First-principles data

| compound | space group | case | theory | R(589 nm) [%] | refractive index at a wavelength of 589 nm | optical constant k at λ = 589 nm | refractive index at a wavelength of 193 nm | optical constant k at λ = 193 nm |
|---|---|---|---|---|---|---|---|---|
| Hf6PtAl2 | P-62m | +1.6% uniaxial strain along [1-100], other dimensions held | PBEsol | 53.71 | 3.956 | 3.102 | 1.568 | 1.988 |